First-principles data

r²SCAN predicts that Ge2NbTi2Zr (No. 107) has a density of 6.848 g/cm³, a mean distance to the nearest neighbour of 2.693 Å, a mean distance from Nb to its 5 nearest neighbours of 2.743 Å and a mean distance from Zr to its 5 nearest neighbours of 2.743 Å. r²SCAN gives In2Ga3AsP4 (R3m) a density of 4.622 g/cm³, a mean distance to the nearest neighbour of 2.420 Å, a lattice constant a of 4.006 Å, a lattice constant c of 49.45 Å and a mean distance from the P site to its 4 nearest neighbours of 2.448 Å. r²SCAN gives PtMn (Pm-3m) (remark: not the ground state) a density of 13.77 g/cm³, a mean distance to the nearest neighbour of 2.696 Å, a lattice constant a of 3.113 Å and a mean distance from the Mn site to its 8 nearest neighbours of 2.696 Å. r²SCAN gives Ir5Pt (No. 65) a density of 22.25 g/cm³, a mean distance to the nearest neighbour of 2.690 Å, a lattice constant a of 3.857 Å, a lattice constant b of 11.60 Å, a lattice constant c of 3.856 Å and a mean distance from the Ir site to its 12 nearest neighbours of 2.726 Å. r²SCAN predicts that Ga2CS (P-4m2) has a density of 4.822 g/cm³. HSE06 predicts that AgIn2LiSe4 (No. 82) has a density of 5.016 g/cm³, a mean distance to the nearest neighbour of 2.589 Å, a lattice constant a of 6.091 Å, a lattice constant c of 11.78 Å and a mean distance from Se to its 4 nearest neighbours of 2.610 Å. r²SCAN+D3(BJ) gives P2Te5 (No. 12) a density of 5.640 g/cm³, a mean distance to the nearest neighbour of 2.611 Å, a lattice constant a of 14.09 Å, a lattice constant b of 3.919 Å, a lattice constant c of 8.388 Å and a β of the conventional cell of 117.2 °. HSE06 predicts that AuNa (No. 225) has a density of 6.632 g/cm³, a mean distance to the nearest neighbour of 3.020 Å, a lattice constant a of 6.039 Å and a mean distance from the Na site to its 6 nearest neighbours of 3.020 Å.